Simulation summary

Compound & System & Method & Remark & Result \\
\hline
S substituting for Si at the metastable form of the coincidence interface of C54 TiSi2(001) with N-terminated wurtzite AlN(000-1) & most stable site, one solute atom per 0.79 nm², matched at 4:9 surface cells, rotated by 0.1°, AlN strained by 2.5% and 1.9%, with a the shortest axis and c the longest & r²SCAN & an idealized interface, with no sites tried inside the AlN; the clean interface may be only metastable & d_min(S-Si) at the S solute 2.24 angstrom; d_min(S-Ti) at the S solute 2.37 angstrom; d_min(S-Al) at the S solute 2.80 angstrom; d_min(S-N) at the S solute 2.94 angstrom; q_Bader of the S solute -1.31 e; Voronoi volume of the S solute 16.5 Å3 \\
sulfur on Al sites in the RuAl(110) / Si-terminated 3C-SiC(111) coincidence interface & minimum-energy site, areal solute density 1/1.64 nm⁻², commensurate 13:20 surface cells, θ = 16.1°, ε(SiC) = 0.8%, -1.3% & r²SCAN & an idealized interface, with no sites tried inside the SiC; the host has moments that may be an artifact & d_min(S-Si) at the S solute 2.29 angstrom; d_min(S-Ru) at the S solute 2.41 angstrom; d_min(S-Al) at the S solute 2.93 angstrom; q_Bader of the S solute -0.96 e; Hirshfeld spin moment of the S solute 0.00 μB; Voronoi volume of the S solute 13.7 Å3 \\
S replacing W at the coincidence heterointerface of the tetragonal polymorph of WSi2, (110) face, and the Ti-terminated (111) face of TiN & minimum-energy site, areal solute density 1/0.71 nm⁻², commensurate 4:9 surface cells, θ = 0.2°, ε(TiN) = 1.2%, 0.4% & r²SCAN & an idealized interface, with no sites tried inside the TiN & d_min(S-Si) at the S solute 2.16 angstrom; d_min(S-Ti) at the S solute 2.27 angstrom; q_Bader of the S solute -1.40 e; Hirshfeld spin moment of the S solute 0.00 μB; Voronoi volume of the S solute 14.8 Å3 \\
S substituting for Mo at the coincidence interface of tetragonal MoSi2(110) with bcc Ta(110) & most stable site, one solute atom per 1.06 nm², matched at 3:7 surface cells, rotated by 24.7°, Ta strained by 1.4% and -3.1% & r²SCAN & an idealized interface, with no sites tried inside the Ta & d_min(S-Si) at the S solute 2.26 angstrom; d_min(S-Ta) at the S solute 2.37 angstrom; q_Bader of the S solute -1.36 e; Voronoi volume of the S solute 14.7 Å3 \\
S substituting for Mo at the coincidence interface of tetragonal MoSi2(110) with Ta-terminated WC-type TaN(0001) & most stable site, one solute atom per 0.71 nm², matched at 4:9 surface cells, rotated by 0.1°, TaN strained by 2.8% and 2.5% & r²SCAN & an idealized interface, with no sites tried inside the TaN & d_min(S-Si) at the S solute 2.15 angstrom; d_min(S-Ta) at the S solute 2.31 angstrom; q_Bader of the S solute -1.36 e; Voronoi volume of the S solute 14.9 Å3 \\
S substituting for Co at the coincidence interface of Si-terminated CoSi2(111) with β-Si3N4(0001) & minimum-energy site, areal solute density 1/0.49 nm⁻², commensurate 4:1 surface cells, θ = 0°, ε(Si3N4) = -1.2%, -1.2% & r²SCAN & an idealized interface, with no sites tried inside the Si3N4 & d_min(S-Si) at the S solute 2.38 angstrom; d_min(S-N) at the S solute 3.15 angstrom; q_Bader of the S solute -1.29 e; Voronoi volume of the S solute 15.7 Å3 \\
S substituting for Ti at the coincidence interface of C54 TiSi2(001) with Si-terminated 3C-SiC(111) & most stable site, one solute atom per 0.59 nm², matched at 3:7 surface cells, rotated by 10.7°, SiC strained by 1.6% and 1%, with a the shortest axis and c the longest & r²SCAN & an idealized interface, with no sites tried inside the SiC & d_min(S-Si) at the S solute 2.43 angstrom; d_min(S-Ti) at the S solute 2.48 angstrom; d_min(S-C) at the S solute 3.22 angstrom; q_Bader of the S solute -1.17 e; Voronoi volume of the S solute 15.4 Å3 \\
S substituting for Si at the coincidence interface of tetragonal MoSi2(110) with Si-terminated 3C-SiC(111) & minimum-energy site, areal solute density 1/0.71 nm⁻², commensurate 4:9 surface cells, θ = 0.1°, ε(SiC) = -2%, -2.3% & r²SCAN & an idealized interface, with no sites tried inside the SiC & d_min(S-Si) at the S solute 2.19 angstrom; d_min(S-Mo) at the S solute 2.57 angstrom; q_Bader of the S solute -1.13 e; Voronoi volume of the S solute 15.4 Å3 \\